Compound & Symmetry & Theory & Basal-plane ρ$_{e}$-ph at 300 K [μΩ·cm] & ρ$_{c}$ (phonon-limited, 300 K) [μΩ·cm] & Electron-phonon coupling strength λ & Mean free path of electrons at 300 K [nm] \\
\hline
BaCa & P6$_{3}$/mmc, #194 & DFT (PBEsol) & 47.83 & 44.46 & 0.231 & 6.405 \\